HSEsol run on La2Au4ZnGa3 (C222), Zr substituting for La, 1 in 6 finished: density of states within about 0.4 eV of the Fermi level = 0.442 states/eV per atom
r2SCAN run on MgHg2STe2 (Cm), phosphorus dopant on a tellurium site (next to 3 Hg and 1 Mg), on 1 of 12 sublattice sites finished: lattice constant a = 14.73 Å, lattice constant b = 4.398 Å, lattice constant c = 6.283 Å, mean distance from the doped site to its 4 nearest neighbours = 2.485 Å, change in volume per atom = -1.972 %
PBEsol run on K2AgSb (Cmcm), cadmium dopant on a silver site, on 1 of 8 sublattice sites (remark: doubtful) finished: substitution energy = 0.53 eV
HSE06 run on PbGe2F6 (C2/m), (010) surface, 13.9 Å film finished: calculated smallest direct gap = 4.560 eV
r2SCAN+SOC run on ScGeSe (P4/nmm), yttrium dopant on a scandium site, Y doping level: 12.5% (remark: doubtful) finished: density of states within about 0.4 eV of the Fermi level = 0.336 states/eV per atom
r2SCAN+rVV10 run on Fe7CoB4 (Amm2), neutral cobalt-on-boron antisite defect, supercell size: 36 atoms, reference: pure elements finished: defect formation energy = 2.13 eV
rVV10 run on 6R-TaS2 (remark: doubtful: a reported test of magnetic order or of stability may not show what is said of it) finished: density of states within about 0.4 eV of the Fermi level = 0.542 states/eV per atom
r2SCAN+D3(BJ) run on LaBrI2 (Cmcm), freestanding sheet, 1-layer finished: energy of formation = -2.14 eV per atom